DFT results

A neutral Sb-on-Ga antisite (next to 2 As and 2 Sb) in In2Ga2As3Sb (Pmm2) (32-atom cell) was studied in AM05, where its cell spin magnetic moment equals 0.000 μB and its largest local magnetic moment (spin contribution) equals 0.000 μB.
Within DFT (r2SCAN), the neutral H interstitial (H(i)) in MnWO4 (Cmcm) (supercell size: 36 atoms) (remark: not the ground state) is found to have a cell spin magnetic moment of 29 μB and a largest local magnetic moment (spin contribution) of 4.327 μB.
A neutral Sb vacancy in Ga6P5Sb (P3m1) (48-atom cell) was studied in DFT (LDA) (remark: doubtful), where its cell spin magnetic moment equals 1 μB and its largest local magnetic moment (spin contribution) equals 0.203 μB.
Within PBEsol+SOC, Cr substituting for Hg in cinnabar (HgS) (P3221) (1 in 12) is found to have a cell spin magnetic moment of 3.991 μB, a largest local magnetic moment (spin contribution) of 3.479 μB and a maximum on-site orbital magnetic moment (absolute value) of 0.039 μB.
Within DFT (PBEsol), S substituting for O (site 2 of 2) in Mg2VO3 (Immm) (1 in 18) is found to have a cell spin magnetic moment of 0.000 μB and a largest local magnetic moment (spin contribution) of 2.076 μB.
Cr replacing Co (Cr(Co)) in FeCo2InN (P2/m) (1/12 substitution) was studied in hybrid DFT (HSE06) (remark: doubtful: the cells may be in different spin or electronic states, so their differences needn't come from the stated change), where its cell spin magnetic moment equals 31.32 μB and its largest local magnetic moment (spin contribution) equals 2.919 μB.
N replacing O (N(O)) (site 1 of 3) in SiO2 (Pnnm) (3.12% N doping) was studied in TASK, where its cell spin magnetic moment equals 1 μB and its largest local magnetic moment (spin contribution) equals 0.614 μB.
N replacing O (N(O)) (4-fold site) in BaCoSe2O8 (R-3) (1/24 substitution) was studied in DFT (PBEsol), where its cell spin magnetic moment equals 10 μB and its largest local magnetic moment (spin contribution) equals 2.654 μB.